- third transition state in the aqueous cleavage of the Si-C bond of SiF3-CH2F (a cluster model of a low-k film, as made or after a plasma) by acid hydrolysis with H3O⁺, 3 further explicit waters, etchant at 1 mol/L, associative path; at this point: Si-O forms, Si-C breaks and H transfer: B3LYP-D4/C-PCM Si–C_LG distance (LG: leaving group) 2.106 angstrom, magnitude of the imaginary frequency ν‡ 1207 cm-1, d(Si–O) of the forming bond 3.029 angstrom, ∠(forming bond, bond to LG) 58 °
- the second transition state in the aqueous oxidation of the Si-C bond of Si(OH)2F-CH3 (a cluster model of a low-k organosilicate) by HO2⁻, 3 further explicit waters, etchant at 1 mol/L, multistep oxidation; at this point: C-O forms, Si-C breaks, O-O breaks and H transfer: B3LYP-D4/C-PCM Si–C_LG distance (LG: leaving group) 2.102 angstrom, magnitude of the imaginary frequency ν‡ 555 cm-1
- the intermediate in the aqueous cleavage of the Si-C bond of Si(OH)3-CH3 (a cluster model of a low-k organosilicate) by OH⁻, no further explicit waters, etchant at 1 mol/L, associative path; at this point: adduct: B3LYP-D4/C-PCM Si–C_LG distance (LG: leaving group) 1.891 angstrom
- intermediate in the aqueous cleavage of the Si-C bond of SiF3-CH2OH (a cluster model of a low-k film, as made or after a plasma) by OH⁻, 3 further explicit waters, etchant at 1 mol/L, associative path; at this point: adduct: B3LYP-D4/C-PCM Si–C_LG distance (LG: leaving group) 1.891 angstrom, silicon–oxygen distance in the new bond 1.678 angstrom, ∠(new ligand–central atom–leaving group) 123 °
- second transition state in the aqueous cleavage of the Si-C bond of Si(OH)3-CH3 (a cluster model of a low-k organosilicate) by F⁻, no further explicit waters, etchant at 1 mol/L, associative path; at this point: Si-C breaks and H transfer: B3LYP-D4/C-PCM Si–C_LG distance (LG: leaving group) 2.707 angstrom, magnitude of the imaginary frequency ν‡ 663 cm-1
- the transition state of the gas-phase reaction Ru(EtCp)(dmpd) + Si(NH2)4 → Ru(dmpd)(NH2) + Si(NH2)3(cyclo[C(CH2CH3)CHCHCHCH]), singlet path, step 2 of 2; second reactant: a molecular model of an amino group; surface modeled: silicon nitride; dmpd: 2,4-dimethylpentadienyl: ωB97X-D3(BJ) (remark: another of the model's groups binds in the highest saddle, which may lie too low) Si–C separation for the bond created by the reaction 1.90 angstrom, bond order (Mayer) of the Si–C bond formed on going from reactants to products 0.90
- the transition state of the gas-phase reaction MoOCl4 + Si(CH3)(OSiH3)3 → Mo(OSi(OSiH3)3)(CH3)Cl4, singlet path; second reactant: a molecular model of a methyl; surface modeled: a low-k organosilicate: ωB97X-V distance between the Si and C atoms of the bond being broken 2.22 angstrom, bond order (Mayer) of the Si–C bond undergoing cleavage 0.39, bond-forming Mo···C distance 2.31 angstrom, Mayer bond order (MBO) of the Mo–C bond being formed 0.75, bond-forming Si···O distance 2.07 angstrom, Mayer bond order (MBO) of the Si–O bond being formed 0.36
- intermediate of the gas-phase reaction Ru(cyclo[CHCHCHCHN])(EtCp) + Si(OH)3(Si(OH)3) → Ru(cyclo[CHCHCHCHN])(Si(OH)3) + Si(OH)3(cyclo[C(CH2CH3)CHCHCHCH]), singlet, whose only reacting bonds are the old Ru-C and the new Ru-Si; second reactant: a molecular model of an oxygen vacancy, which is an Si-Si bond; surface modeled: silica: ωB97X-D3(BJ) Si–C separation for the bond created by the reaction 3.25 angstrom, bond order (Mayer) of the Si–C bond formed on going from reactants to products 0.04